Calculated properties

## pristine AlN (10-10) facet, Sn atom (in C4H12N2Sn; bonded to 2 N, and to N of the surface) of reacted Sn(NMe2)4 (split into C4H12N2Sn (on Al and N), C2H6N (on Al and N) and C2H6N (on Al)), θ = 0.59 nm⁻²
r²SCAN ΔSCF on r²SCAN+rVV10 geometries results
remark: not checked against measurements; other products may be lower
Sn 3d5/2 BE shift referenced to Sn bonded to 4 N in the free tetrakis(dimethylamino)tin molecule: -1.31 eV
initial-state part of the Sn 3d5/2 shift (relative to Sn bonded to 4 N in gaseous Sn(NMe2)4): -0.14 eV
final-state (screening) part of the Sn 3d5/2 shift (relative to Sn bonded to 4 N in gaseous Sn(NMe2)4): -1.17 eV

## the reaction Al(CH3)3* → Al(CH3)2* + CH3* on Al-terminated γ-TiAl(110) precovered with 8.8 CH3 per nm², 1.37 nm² cell
harmonic transition-state theory on RPBE//rev-vdW-DF2 results
remark: the surface itself rearranges; an adsorbed state may be short-lived; it may split as it lands; the layer has a lower arrangement that the search missed; the saddle has no imaginary mode on a rigid slab; the layer rearranges into a higher form than its reference, and a lower one may exist; the search may have missed a lower arrangement of the layer; may include a further rebuilding of the surface; the layer is metastable; may be too fast, as any rise to the separated fragments isn't counted; the reactant is unbound in this method, so this means little
log10 kf(200 °C) in s⁻¹: -32.7
log10 kf(300 °C) in s⁻¹: -25.4
log10 kf(400 °C) in s⁻¹: -20.4

## Al(111) with no preadsorbed species, band of the antisymmetric C-H stretch of CH3 bonded to Si (4 modes per cell) at the reacting site after the step SiMe3* → SiMe2* + Me* (earlier: SiMe3(NMe2) dissociates at its bond to NMe2), 1.1 nm² surface cell
r²SCAN+rVV10 results
remark: such values missed their lab check in r2SCAN+rVV10; the product may have lower forms
harmonic wave number of the lowest-energy mode in the band: 3065 cm^-1
position of the band's highest-lying mode in the harmonic approximation: 3098 cm^-1

## undercoordinated In with one dangling bond, two bonds to P and one to O near the interface of Al2O3-capped, In-terminated InP(001), 0.5 Å into the InP from interface 1, the upper cation-terminated (001) face of InP against Al2O3, total charge 0, reaction: In-H → bare In + H on a nearby anion
RPBE results
remark: one path at one site in one model; not checked against measurements
barrier for the forward reaction: 0.87 eV
barrier height for the reverse reaction: 0.37 eV
ΔE = E_final − E_initial: 0.50 eV

## Ni(acac)2 adsorbed on Ni/Si-terminated NiSi(111) precovered with 7.8 Ni per nm², 1.54 nm² cell, acac: acetylacetonate
rev-vdW-DF2 results
longest C-O bond length in the adsorbate: 1.36 Å

## bixbyite indium oxide (Ia-3, no. 206), Si interstitial, charge state +4, free-carrier scattering neglected
HSE06 (partly with r²SCAN force constants) + T-matrix and Boltzmann transport results
remark: the same calculation in r2SCAN missed its lab check on dopants that give free carriers; the defect's scattering is probably a little low
lattice heat conductivity for 1 × 10¹⁷ defects per cubic centimetre at 300 K: 12.7 W/mK
lattice thermal conductivity (LTC) with 1 × 10^18 defects/cm^3 at T = 300 K: 12.6 W/mK
lattice thermal conductivity κl (300 K, 1e19 defects/cm³): 11.8 W/mK
lattice thermal conductivity κL (300 K, 1e20 defects/cm³): 8.10 W/mK

## a shorted capacitor of polar (Pca21) ZrO2 (001) between Ti-ended TiN(111) electrodes, 8 cation planes thick, rock-salt TiN strained to fit the film, abrupt single-domain model, polarization counted from cubic fluorite, with 1/2 O removed and 1/2 F added for each outermost cation at its top interface
PBEsol with a finer k-mesh on r²SCAN+rVV10 geometries results
remark: not checked against measurements
energy of the up-polarized state relative to the down-polarized state: -0.22 J/m²

## missing silicon atom near the interface of pseudomorphic Si0.5Ge0.5 on Si(001), depth 2.0 Å in Si (interface 1), site coordinated by 4 Si
TASK results
remark: one site in one model; a nearby site is lower; a lower state of another sort isn't counted; the same calculation in HSE06 missed its lab check
U_eff (q = +1): -0.01 eV
U_eff (q = 0): 0.67 eV
U_eff (q = -1): -0.03 eV

## Aurivillius-phase strontium bismuth tantalate (Cmc21, no. 36), Pt substituting for Ta
HSE results
Pt–O nearest-neighbour bond length for charge 0: 1.89 Å
magnitude of the Pt displacement from its lattice site for defect charge 0: 0.10 Å
Pt–O nearest-neighbour bond length for charge -1: 1.98 Å
magnitude of the Pt displacement from its lattice site for defect charge -1: 0.10 Å
Pt–O nearest-neighbour bond length for charge -3: 2.00 Å
magnitude of the Pt displacement from its lattice site for defect charge -3: 0.05 Å

## the reaction CH3OH* → CH2OH* + H* on Rh(211) precovered with 5.6 Cl per nm², 1.07 nm² cell
rev-vdW-DF2 results
remark: the barrier may be too high, as the path starts above the reactants' lowest state
C-H bond length in the transition state (breaking bond): 1.56 Å
modulus of the imaginary harmonic frequency of the transition structure on a rigid slab: 856 cm^-1
net Bader charge of the adsorbate at the transition state: 0.13 e
ZPE correction to Ea,fwd: -0.17 eV

## clean, distorted cubic TaN(100) surface, surface Ta atom (bonded to 5 N, and to C of the adsorbate; 0.6 Å below the adsorbate-free surface's top heavy atom; one of 2 alike) beside intact adsorbed thiophene, θ = 0.65 nm⁻²
RPBE ΔSCF on r²SCAN+rVV10 geometries results
remark: its lab check passed, but had no case like this; the thin slab distorts; the surface is metastable, as it has a lower form; the slab is probably too thin, so it may be 0.4 eV off
Ta 4f7/2 BE shift from the substrate signal: -0.21 eV

## reaction chd* → cyclo[CH2CHCHCHCHCH]* + H* on Ru(0001) precovered with 2.9 tmm per nm², 1.02 nm² cell, chd: 1,3-cyclohexadiene, tmm: trimethylenemethane
optB88-vdW//rev-vdW-DF2 results
remark: the same calculation in rev-vdW-DF2 missed its lab check on clean surfaces' barriers; it binds differently on the clean surface
change in transition-state energy from the clean surface, with both energies relative to the gas: 3.06 eV

## InGaZnO4 (R3m) with [Y_Zn] = 7.7×10²⁰ cm⁻³ (6.25% of all Zn sites), gallium and zinc occupying different crystal layers, neutral dopant superlattice, r2SCAN cell parameters of the undoped host, SOC excluded
LAK on r²SCAN geometries results
remark: not checked against measurements
Fermi level referenced to the CBM in the charged, jellium-compensated undoped cell with as many conduction electrons: 0.973 eV

## Ti (P63/mmc), free-standing 1.86 nm thick (0001) film, 8 atomic layers
RPBE on rescaled r²SCAN geometries results
remark: not checked against measurements
energy ΔE above the bulk crystalline phase (T = 0 K): 0.213 eV per atom
excess energy normalized by the nominal surface area at 0 K: 1.79 J/m²

## Au at the Σ3 (112)[1-10] symmetric tilt grain boundary in bcc Mo, one solute atom per 0.73 nm²
RPBE results
remark: only its sign in r2SCAN was checked against measurements
Rice-Wang change in work of separation per solute atom, solute at its most stable site on either fracture surface (negative if embrittling): -1.72 eV

## gas-phase reaction e + Mo(CO)3(PH3) → CO⁺ + Mo(CO)2(PH3) + 2e
CCSD(T)//ωB97X-D3(BJ) results
remark: not checked against measurements
0 K thermochemical limit for the reaction: 15.86 eV

## Si(100)-(2×1), with one NH2 and one H on each dimer, and every NH2 on the same side of the row, band of the Si-N stretch of NH2 bonded to Si (4 modes per cell), 1.2 nm² cell
r²SCAN+rVV10 results
remark: not checked against measurements
IIR per cell (E ⊥ surface): 46 km/mol

## first intermediate in the aqueous cleavage of the Si-O bond of Si(CH3)(OH)2-OSiH3 (a cluster model of a low-k organosilicate) by HF, 4 further explicit waters, etchant at 1 mol/L, associative path; at this point: adduct
B3LYP-D4/C-PCM results
distance between the central Si and the leaving O: 1.765 Å
length of the new Si-F bond: 1.828 Å
angle of the new bond relative to the bond to the leaving group: 174 deg

## amorphous In-Ga mixed oxide with a molar In-to-Ga ratio of 2:1, O atom (bonded to 4 In; 2.91 Å from the defect) at an O vacancy holding one H (charge -1; as H on metal; the missing O was bonded to 4 In; nearest metals In at 2.1 Å, In at 2.2 Å, In at 2.3 Å, In at 2.4 Å and Ga at 2.7 Å)
HSE06 on r²SCAN geometries results
remark: such values missed their lab check; a learned potential made the glass; it may ionize in a larger cell; metals trap two of the electrons, and in HSE06 such forms are almost never as stable as charge +1
¹⁷O quadrupolar coupling constant C_Q: 3.61 MHz

## F on the N site at the 180° domain boundary on the (21-30) plane in wurtzite GaN, IDB*, kink density 1 per 2.5 cells, wall displacement via kink migration, charge +2, wall coverage one defect per 87 Å²
HSE06 on r²SCAN+rVV10 geometries results
remark: not checked against measurements; uncorrected for its images' field, which can attract the wall
trapping energy of the defect at the domain wall, positive if attractive: 0.352 eV
absolute difference in defect energy between the two domains: 0.000 eV

## gallium nitride (GaN), pair made of Mn substituting for Ga and the F interstitial, charge 0, spin 3/2, about Cs symmetry, nucleus: Ga with 4 N at 1.94 to 1.98 Å, 3.22 Å from the atom with the most spin
PBEsol on HSE06 geometries results
remark: the isotropic part lacks core polarization
isotropic hf interaction constant a of ⁶⁹Ga: 29.7 MHz
⁶⁹Ga anisotropic hyperfine parameter b (A∥ = a + 2b): 2.31 MHz

## (001)-oriented silicon strained −3.0% in plane, with its 2×1 surface capped by hydrogen, neutral Bi atom on Si's site, cell area 2.22 nm²
r²SCAN+rVV10 results
remark: its k-points omit Γ, so the gap may be too wide
slab HOMO level with Bi in the first subsurface atomic layer, relative to vacuum: -3.93 eV
lowest unoccupied level of the slab with bismuth in the second atomic layer, relative to vacuum: -3.71 eV
highest occupied level of the slab (with Bi in the top atomic layer, without that site's H, relative to vacuum): -4.85 eV
lowest unoccupied level of the slab (with Bi in the top atomic layer, without that site's H, relative to vacuum): -3.71 eV

## (0001)-oriented β-Si3N4 with 6.0 NH2 and 6.0 NH surface species per nm², band of the skeletal bend at C bonded to three C and Ru (mixed with the C-C stretch of CH2 bonded to two C; antisymmetric Ru-C stretch of CH bonded to two C and Ru; the lower in wavenumber of 2 such; one mode per cell) at the reacting site after the step N-H* + Ru(EtCp)(dmpd) → N-Ru(EtCp)* + Hdmpd (dmpd = 2,4-dimethylpentadienyl), 1.5 nm² surface cell
GGA-PBEsol results
remark: not checked against measurements; the product may have lower forms
IIR per cell (E ⊥ surface): 0.0 km/mol

## pristine amorphous InGaZnO4 surface, recoil ejection of O from the surface, θ = 0° kick along the outward normal to O, anchored by 1 O-Zn and 2 O-Ga bonds, 0.90 Å below the highest atom, 1.16 nm² cell, 0 K
r²SCAN results
remark: a learned potential made the glass
d(O–Zn) for the bond to the surface before the kick: 1.83 Å
mean d_O-Ga to the surface prior to the kick: 1.89 Å
pre-kick Bader charge of the kicked O: -1.25 e
mean partial charge from Bader analysis on the gallium attached to it before momentum transfer: 1.85 e
mean partial charge from Bader analysis on the zinc attached to it before momentum transfer: 1.25 e

## bare (111)-oriented gold surface, ordered monolayer of the carboxylic acid C3H6O2 (R-COOH → RCOO* + ½ H2, R = ethyl), packing density 5.49 molecules/nm², 2 per supercell
rev-vdW-DF2 results
remark: without the herringbone reconstruction
mean molecule–substrate bond count: 2 per molecule
mean O_ads–Au_surf bond length: 2.23 Å

## α-cristobalite SiO2(101) with 4.9 single silanols per nm², band of the bend of OH bonded to La (one mode per cell) at the reacting site before the step La-O-H* + HfCl4 → La-O-HfCl3* + HCl (earlier: LaCp3 binds at O-H and loses Cp as CpH, then H2O replaces the grafted group's Cp with OH, releasing CpH (twice)), 1.6 nm² cell
r²SCAN+rVV10 results
remark: not checked against measurements; other bonds also changed, which the equation doesn't show; less sure, as it couples to atoms that were held
IIR per cell (E ⊥ surface): 0.0 km/mol

## O vacancy with added H and OH near the interface of nitrided SiO2 on the polar faces of 4H-SiC, Si-face (0001) 4H-SiC/nitrided a-SiO2 interface 1, 0.9 Å on the SiO2 side
HISS results
remark: one site in one model; a lower structure may be missing; not checked against measurements
binding energy (positive if bound) relative to a free H atom and a free OH radical (charge +2 before and after): 8.99 eV
binding energy (positive if bound) relative to a free H atom and a free OH radical (charge 0 before and after): 7.35 eV
binding energy (positive if bound) relative to a free H atom and a free OH radical (Fermi level at the VBM of 4H-SiC): 8.99 eV
binding energy (positive if bound) relative to a free H atom and a free OH radical (Fermi level at mid-gap of 4H-SiC): 7.35 eV
binding energy (positive if bound) relative to a free H atom and a free OH radical (Fermi level at the CBM of 4H-SiC): 7.35 eV

## gas-phase protolysis Ta(N(CH3)2)5 + CH3CH(CH3)OH → Ta(CH3CH(CH3)O)(N(CH3)2)4 + HN(CH3)2
transition-state theory with Eckart tunneling on ωB97M-V//ωB97X-D3(BJ) results
remark: this method missed its lab check on rates; overstated, as the saddle lies below the reactants
log₁₀ of the rate coefficient in cm³ molecule⁻¹ s⁻¹ at 100 °C in the high-pressure limit: -13.5
log₁₀ of the rate coefficient in cm³ molecule⁻¹ s⁻¹ at 200 °C in the high-pressure limit: -14.2
log₁₀ of the rate coefficient in cm³ molecule⁻¹ s⁻¹ at 300 °C in the high-pressure limit: -14.7
log₁₀ of the rate coefficient in cm³ molecule⁻¹ s⁻¹ at 400 °C in the high-pressure limit: -15.0

## Fe atom inserted into amorphous Si3N4, defect charge 0, energetically preferred site of each cell, arithmetic mean over cells
PBEsol on r²SCAN geometries results
remark: not checked against measurements; a learned potential made the glass; the guest binds to a flaw of the glass in some cells; charge or spin leaves the guest in some cells; this method may prefer other sites
solution energy referenced to bulk Fe: 1.84 eV
solution energy relative to an isolated Fe atom: -3.82 eV

## SiF3 adsorbed on Si-terminated IrSi(011) (axes b < a < c) precovered with 15.3 Si per nm², 1.57 nm² cell
optB88-vdW//rev-vdW-DF2 results
remark: the same calculation in rev-vdW-DF2 missed its lab check on clean surfaces; the surface itself rearranges; the layer is metastable
ΔE_form with HF, SiH4 and H2 gases as the energy reference: -5.15 eV
shift in adsorption energy vs. the clean surface (positive if weaker): 0.08 eV

## (Ca, Si) co-doped layered hexagonal AlN with 16.7% Ca and 16.7% Si on the cation sites, layers held flat, wz (0001) in-plane lattice, ε∥ = +3%, 1 SQS, Al32Ca8Si8N48
r²SCAN+rVV10 results
average QTAIM atomic charge of Al: 2.51 e
average QTAIM atomic charge of Ca: 1.39 e
average QTAIM atomic charge of Si: 3.10 e
average QTAIM atomic charge of N: -2.42 e

## iridium oxide (IrO2) (P42/mnm, no. 136), vacancy-mediated Cr diffusion, on the Ir sublattice, in a pair with one Ir vacancy
r²SCAN results
remark: not checked against measurements; activation energies built on it missed their lab check
migration energy for three-dimensional diffusion: 4.78 eV
E_saddle,max (solute hops) − E_min (solute–vacancy pair): 3.49 eV